Calculations on AgPtPd2 (Cmmm, #65) with r2SCAN yield a lightness in the CIE L*a*b* color space of 85, a CIE 1976 a* coordinate of 1, a b* of 5 and a chroma in the CIE L*a*b* colour space of 5.
Calculations on Zn6AuIrBa2 (Fm-3m, #225) with r2SCAN yield a lightness in the CIE L*a*b* color space of 72, a CIE 1976 a* coordinate of 2, a b* of -7 and a chroma in the CIE L*a*b* colour space of 7.
Calculations on ScBi3O7 (C222_1, #20) with r2SCAN yield a lightness in the CIE L*a*b* color space of 52, a CIE 1976 a* coordinate of -3, a b* of 9 and a chroma in the CIE L*a*b* colour space of 10.
With r2SCAN, we obtain for SrZnAl (C2/m) a lightness in the CIE L*a*b* color space of 82, a CIE 1976 a* coordinate of -3, a b* of 6 and a chroma in the CIE L*a*b* colour space of 7.
Calculations on Ga2PdNiSr (I-4m2, #119) with r2SCAN yield a lightness in the CIE L*a*b* color space of 81, a CIE 1976 a* coordinate of 1, a b* of 8 and a chroma in the CIE L*a*b* colour space of 8.
With r2SCAN, we obtain for In3Pd2Ru (P4/mmm, #123) a lightness in the CIE L*a*b* color space of 73, a CIE 1976 a* coordinate of 9, a b* of 3 and a chroma in the CIE L*a*b* colour space of 9.
With r2SCAN, we obtain for Mg3Rh2Ag (P4/mmm) a lightness in the CIE L*a*b* color space of 83, a CIE 1976 a* coordinate of 2, a b* of 6 and a chroma in the CIE L*a*b* colour space of 7.
Calculations on Cr2FeZnN (P4/mmm) with r2SCAN yield a lightness in the CIE L*a*b* color space of 74, a CIE 1976 a* coordinate of 4, a b* of 2 and a chroma in the CIE L*a*b* colour space of 4.
With r2SCAN, we obtain for AgPtScY (P4mm, #99) a lightness in the CIE L*a*b* color space of 74, a CIE 1976 a* coordinate of 1, a b* of 23 and a chroma in the CIE L*a*b* colour space of 23.
With r2SCAN, we obtain for Ca3Pt4Zn7 (C2/m) a lightness in the CIE L*a*b* color space of 85, a CIE 1976 a* coordinate of 1, a b* of 10 and a chroma in the CIE L*a*b* colour space of 10.
Calculations on Pd3SrSi (Imma, #74) with r2SCAN yield a lightness in the CIE L*a*b* color space of 77, a CIE 1976 a* coordinate of 1, a b* of -1 and a chroma in the CIE L*a*b* colour space of 2.
With r2SCAN+rVV10, we obtain for V2PtS6 (C2/m, #12) a lightness in the CIE L*a*b* color space of 68, a CIE 1976 a* coordinate of 1, a b* of -3 and a chroma in the CIE L*a*b* colour space of 3.
With r2SCAN, we obtain for FeCu3 (P-6m2) a lightness in the CIE L*a*b* color space of 81, a CIE 1976 a* coordinate of 2, a b* of 2 and a chroma in the CIE L*a*b* colour space of 3.
With r2SCAN, we obtain for Au6InSb (P4/mmm) a lightness in the CIE L*a*b* color space of 87, a CIE 1976 a* coordinate of 1, a b* of 3 and a chroma in the CIE L*a*b* colour space of 4.
Calculations on Ga4Au3Ba (P4/mmm, #123) with r2SCAN yield a lightness in the CIE L*a*b* color space of 87, a CIE 1976 a* coordinate of -3, a b* of 5 and a chroma in the CIE L*a*b* colour space of 6.
Calculations on Ni5Si2 (Cccm, #66) with r2SCAN yield a lightness in the CIE L*a*b* color space of 81, a CIE 1976 a* coordinate of -2, a b* of 8 and a chroma in the CIE L*a*b* colour space of 8.
Calculations on GaCuCa (Imm2, #44) with r2SCAN yield a lightness in the CIE L*a*b* color space of 82, a CIE 1976 a* coordinate of -2, a b* of 3 and a chroma in the CIE L*a*b* colour space of 4.
Calculations on Zn5Au4Hf (P4/mmm, #123) with r2SCAN yield a lightness in the CIE L*a*b* color space of 84, a CIE 1976 a* coordinate of 2, a b* of 6 and a chroma in the CIE L*a*b* colour space of 6.
Calculations on Mo3V (Fm-3m, #225) with r2SCAN yield a lightness in the CIE L*a*b* color space of 81, a CIE 1976 a* coordinate of 0.00, a b* of 2 and a chroma in the CIE L*a*b* colour space of 2.
With r2SCAN, we obtain for Li2HfAl9 (P4/mmm) a lightness in the CIE L*a*b* color space of 87, a CIE 1976 a* coordinate of -1, a b* of -1 and a chroma in the CIE L*a*b* colour space of 1.
With r2SCAN, we obtain for Zr4In2CP (P-3m1) a lightness in the CIE L*a*b* color space of 76, a CIE 1976 a* coordinate of -2, a b* of 1 and a chroma in the CIE L*a*b* colour space of 2.
With r2SCAN, we obtain for Cu4Zr3Hf (Cm, #8) a lightness in the CIE L*a*b* color space of 79, a CIE 1976 a* coordinate of 1, a b* of 13 and a chroma in the CIE L*a*b* colour space of 13.
Calculations on Ga2CuZr (P4/mmm, #123) with r2SCAN yield a lightness in the CIE L*a*b* color space of 75, a CIE 1976 a* coordinate of -3, a b* of -3 and a chroma in the CIE L*a*b* colour space of 5.
With r2SCAN, we obtain for AlZn6PdBa2 (R-3m, #166) a lightness in the CIE L*a*b* color space of 82, a CIE 1976 a* coordinate of -3, a b* of 2 and a chroma in the CIE L*a*b* colour space of 4.